Calculated properties

At the r2SCAN on HSE06 geometries level, Pt at an interstitial site (Pt_i) in β-trisilicon tetranitride (charge -1, spin 1/2, about C3h symmetry, nucleus: N with 3 Si at 1.74 to 1.77 Å, 2.55 Å from the atom with the most spin, mean of 3 alike) (remark: this charge is never the stable one) shows a quadrupolar coupling constant CQ for nitrogen-14 of -1.59 MHz and an atomic spin population (Voronoi partitioning) of 0.084 electrons. At the CCSD(T)//ωB97X-D3(BJ) level, the gas-phase dissociative electron attachment e⁻ + RuMeF → RuF + CH3⁻ (remark: not checked against measurements) shows a thermochemical threshold at 0 K of 2.60 eV. At the optB88-vdW//rev-vdW-DF2 level, OH on Mo(110) with 5.3 preadsorbed Cl atoms per nm² (surface cell area 1.12 nm²) (remark: the same calculation in rev-vdW-DF2 missed its lab check on clean surfaces) shows an energy of formation from H2O(g) and H2(g) of -1.17 eV and a ΔΔE_ads vs. clean surface (positive = weaker binding) of 0.30 eV. At the transition-state theory on HSE06-D3(BJ)//r2SCAN+rVV10 level, the reaction Cl* + MoO2Cl2 → MoO2Cl3* (bound by one of its O in the place of that Cl) on Si(100)-(2×1), with one Cl on each dimer atom (1.18 nm² cell, gas at 10 Pa) (remark: r2SCAN+rVV10 missed its lab check on sticking probabilities; with estimated vibrations) shows a log10 of the first-order rate constant for reaction of the adsorbed species, in s⁻¹, at 250 °C of 5.5. At the DFT-PBEsol level, Hf0.5Zr0.5O2 (polar orthorhombic Pca2₁) doped with Y on 6.25% of the cation sublattice and charge-balanced by vacancies on 1.56% of O sites (cell relaxed to zero stress, single Hf15Zr15Y2O63 SQS, all units switched together through Pbcm, oxygen penetrating the cation planes) (remark: the same calculation in r2SCAN+rVV10 missed its lab check; real films switch at far lower fields) shows an intrinsic Ec from the steepest slope of the path (forward) of 17.6 MV/cm and a theoretical intrinsic coercivity from the steepest slope of the polarization-reversal path, backward of 16.6 MV/cm. At the DFT-r2SCAN level, F-for-O substitution in the TaN(001)/a-Al2O3/TaN(001) stack (excess O: 4.8 nm⁻²) (in a-Al2O3, 8.9 Å from the outermost atomic plane of the electrode at interface 1, coordinated by 3 Al, 8.0×10¹³ cm⁻²) (remark: one site in one model) shows a stable charge state for EF at the electrode Fermi level of 1 e, a defect-to-electrode electron transfer (Bader charge analysis) of 0.39, a Bader partial charge of F of -0.95 e and a nearest-neighbor distance of the F atom, to Al of 1.79 Å. At the optB88-vdW//rev-vdW-DF2 level, the reaction SiH2Cl* → SiH2* + Cl* on Si-terminated CoSi2(111) (remark: not checked against measurements) shows a surface reaction energy ΔE, each adsorbate in its own cell of 0.08 eV. According to DFT-r2SCAN, L12 Pt3Ag (Pm-3m) (remark: not checked against measurements) has a λ of 0.423, a transport e-ph coupling strength λtr of 0.390 and a logarithmically averaged phonon energy ħω_log of 10.9 meV.